When orthorhombic GaS4Y5 in Cmcm is calculated with GGA-PBEsol, the volumetric mass density is 5.11 g cm⁻³, the energy relative to competing phases is 11 meV atom⁻¹ and the DOS at EF is 0.53 per eV per atom.

When monoclinic GeIr2SiSn4 in P21 is calculated with DFT-LDA, the volumetric mass density is 10.04 g cm⁻³, the energy relative to competing phases is 87 meV atom⁻¹ and the DOS at EF is 0.38 per eV per atom.

We ran r²SCAN on triclinic AlBr6LiNi in P-1 and found that its volumetric mass density is 3.58 g cm⁻³, its energy relative to competing phases is 53 meV atom⁻¹ and its crystal binding energy relative to isolated atoms is 3.13 eV per atom.

We ran r²SCAN on monoclinic Fe4Ge5Mn6Si in Cm and found that its volumetric mass density is 7.09 g cm⁻³, its energy relative to competing phases is 97 meV atom⁻¹, its crystal binding energy relative to isolated atoms is 3.98 eV per atom and its DOS at EF is 0.48 per eV per atom.

We ran r²SCAN on CsAuU2V2O12 in Pc and found that its volumetric mass density is 5.66 g cm⁻³ and its crystal binding energy relative to isolated atoms is 5.91 eV per atom.

When hexagonal Mg4Rh2Te7 in P63/mmc is calculated with r²SCAN, the volumetric mass density is 6.18 g cm⁻³, the crystal binding energy relative to isolated atoms is 3.32 eV per atom and the DOS at EF is 0.188 per eV per atom.

When monoclinic Be13Se15 in Cm is calculated with r²SCAN+rVV10, the volumetric mass density is 4.28 g cm⁻³, the energy relative to competing phases is 46 meV atom⁻¹ and the crystal binding energy relative to isolated atoms is 4.08 eV per atom.

We ran r²SCAN+rVV10 on BaHgTe in P4/nmm and found that its volumetric mass density is 6.99 g cm⁻³ and its crystal binding energy relative to isolated atoms is 3.10 eV per atom.

When tetragonal Cl4CuGa in I-4 is calculated with r²SCAN, the volumetric mass density is 3.03 g cm⁻³, the energy relative to competing phases is -32 meV atom⁻¹ and the crystal binding energy relative to isolated atoms is 3.08 eV per atom.

We ran r²SCAN on monoclinic B2Ir in C2/m and found that its volumetric mass density is 12.55 g cm⁻³, its energy relative to competing phases is 78 meV atom⁻¹, its crystal binding energy relative to isolated atoms is 6.60 eV per atom and its DOS at EF is 0.36 per eV per atom.

We ran r²SCAN+rVV10 on tetragonal CdHgMg2Se4 in I-42m and found that its volumetric mass density is 5.16 g cm⁻³, its energy relative to competing phases is 23 meV atom⁻¹ and its crystal binding energy relative to isolated atoms is 3.01 eV per atom.

We ran r²SCAN on monoclinic AlCa2O6Sb in P21/c and found that its volumetric mass density is 4.90 g cm⁻³, its energy relative to competing phases is -12 meV atom⁻¹ and its crystal binding energy relative to isolated atoms is 5.53 eV per atom.

We ran r²SCAN on Ti6Nb2N8Te in Cmmm (no spin) and found that its volumetric mass density is 5.50 g cm⁻³, its crystal binding energy relative to isolated atoms is 6.35 eV per atom and its DOS at EF is 0.426 per eV per atom.

We ran r²SCAN+U on rhombohedral AlCo3La4O12 in R-3c and found that its volumetric mass density is 7.14 g cm⁻³.

When monoclinic O8SnTi3 in P2 is calculated with r²SCAN, the volumetric mass density is 5.07 g cm⁻³, the energy relative to competing phases is 23 meV atom⁻¹ and the crystal binding energy relative to isolated atoms is 6.28 eV per atom.

When AuAl in P21/m is calculated with DFT-LDA, the volumetric mass density is 11.19 g cm⁻³, the energy relative to competing phases is 55 meV atom⁻¹ and the DOS at EF is 0.23 per eV per atom. Experimentally, AuAl (monoclinic B31, P21/m) has a density of 10.7 g/cm³.